PBEsol predicts that MnFe2C (P2_1/c, #14) has a calculated band gap of 0.00 eV.
PBEsol predicts that FeRhPd (P4/nmm, #129) has a calculated band gap of 0.00 eV.
HISS gives a thin film exposing the (100) face of TaCo2Ni (thickness ≈ 9 Å, Cu substituted for the outermost Co) a calculated band gap of 0.00 eV.
HSE06 gives a (1 0 0)-oriented surface of CuAuSn (I4/mmm, #139) (6.1 Å slab) a calculated band gap of 0.00 eV.
HSE06+D3 gives a sheet of C2N2H5Cl (Cmc21) (1 layer) a calculated band gap of 6.51 eV.
HSEsol gives a (0 1 0)-oriented surface of Al2O3 (C2/c, #15) (5.7 Å slab) a calculated band gap of 5.06 eV. Experiment gives bulk Al2O3 (phase not stated) a band gap of 8.8 eV (approximate).
HSE06 gives ordered In0.6Al0.4P0.2Sb0.8 (R3m, #160) a calculated band gap of 0.24 eV.
PBEsol+DMFT gives Zr5Ni2Pt (P-4m2) a calculated band gap of 0.00 eV.
SOGGA gives a (11-20)-oriented surface of Ca2LaBiO6 (R-3, #148) (12.0 Å slab) a calculated band gap of 1.82 eV.
HSE06 gives a (0001)-oriented surface of V2WMo2 (R-3m, #166) (8.9 Å slab) a calculated band gap of 0.00 eV.
LAK gives an ultrathin sheet of ordered TlOCl0.5Br0.5 (Pmm2, #25) (2 layers thick) a calculated band gap of 1.16 eV.
r2SCAN+rVV10 predicts that the (010) surface of Sc2CoSiGe (C2/m) (7.9 Å film) has a calculated band gap of 0.00 eV.
PBEsol gives a thin film exposing the (100) face of Hf3Al2 (thickness ≈ 11 Å, Ga substituted for the outermost Al) a calculated band gap of 0.00 eV.
r2SCAN gives ScHOSe (P21/m) a calculated band gap of 1.68 eV.
HSE06 gives the (100) surface of W2TiVO8 (Imm2) (10.1 Å film) (remark: doubtful) a calculated band gap of 0.25 eV.
HSE06 predicts that NbPd7 (I4/mmm, #139) has a calculated band gap of 0.00 eV.
rMS-RPBEl predicts that Yb4Ni8Sn3Pb (P4/mmm, #123) (remark: 4f levels left out) has a calculated band gap of 0.00 eV.
r2SCAN predicts that a thin film exposing the (110) face of Ta4WRu (thickness ≈ 9 Å, Os substituted for the outermost Ru) has a calculated band gap of 0.00 eV.
HISS gives the (100) surface of CsTl2NbTe4 (I-42m) (12.3 Å film) a calculated band gap of 1.96 eV.
r2SCAN+D3(BJ) predicts that a (1 0 0)-oriented surface of MgZn2Se3 (I-4m2, #119) (10.1 Å slab) has a calculated band gap of 2.59 eV.
TM predicts that ordered Zr0.5Ti1.5Si (Fmm2, #42) has a calculated band gap of 0.00 eV.
HSE06 predicts that a (1 0 0)-oriented surface of Rb2MgClBr3 (Immm, #71) (10.0 Å slab) has a calculated band gap of 4.63 eV.
r2SCAN predicts that a (11-20)-oriented surface of ZrAgAl (P-6m2, #187) (4.5 Å slab) has a calculated band gap of 0.00 eV.
PBEsol gives the (100) surface of LuHOSe (P21/m) (10.1 Å film) a calculated band gap of 2.18 eV.